TlCa2IO6 (R3) was studied in DFT (r2SCAN), where its density equals 5.441 g/cm³, its mean distance to the nearest neighbour equals 2.040 Å, its lattice constant a equals 5.779 Å, its lattice constant c equals 16.06 Å and its mean distance from the Ca site to its 6 nearest neighbours equals 2.396 Å.

AlGa2B2P5 (Cm) was studied in hybrid DFT (HSE06), where its volume equals 16.5 Å³/atom.